Formula & Case & Method & Remark & Result \\
\hline
a-Si₃N₄ with 4.3 NH₂/nm² and 4.3 NH/nm² & reaction [C2H3O2]* + Hf(NEtMe)4 → NEtMe* + [C2H3O2]Hf(NEtMe)3 (Hf(NEtMe)4 = tetrakis(ethylmethylamido)hafnium) at a full inhibitor layer of acetic acid (bound by AcOH + NH2* → C2H3O2* + NH3; 4.3 per nm²), 1.16 nm² surface unit cell & rev-vdW-DF2//r²SCAN+rVV10 & not checked against measurements; its edge-sharing tetrahedra may be unusually reactive; one patch of a glass that a learned potential made; the slab has a lower form & reaction energy to the adsorbed products, relative to the separated reactants -1.27 eV; reaction energy from the separated reactants to the separated products -0.63 eV \\
reaction cyclo[C(CH2CH3)(SiH)CHCHCHCH]* → cyclo[C(CH2CH3)(Si)CHCHCHCH]* + H* on Ni/Si-terminated NiSi(010) (axes b < a < c) & - & r²SCAN+rVV10//rev-vdW-DF2 & not checked against measurements & reaction energy with each species adsorbed separately -0.10 eV \\